Simulation summary

With RPBE ΔSCF on r2SCAN+rVV10 geometries, we obtain for a surface Pd atom (bonded to 9 Pd, and to Si and Cl of the adsorbate; 0.2 Å above the adsorbate-free surface's top heavy atom) beside reacted Si2Cl6 (split into Cl3Si (on Pd), 2 × Cl (on Pd) and ClSi (on Pd)) on bare Pd(111) slab (coverage = 0.95/nm2) (remark: its lab check passed, but had no case like this; other products may be lower) an EB(Pd 3d5/2) (EF = 0, calibrated to one experimental line) of 335.69 eV and a Pd 3d5/2 CLS relative to the substrate component of 0.60 eV.